Simulation summary

We ran PBE+D3(BJ) on HfSnSe$_3$Te [Cm] and found that its cell volume per atom is 26.7 Å³/atom.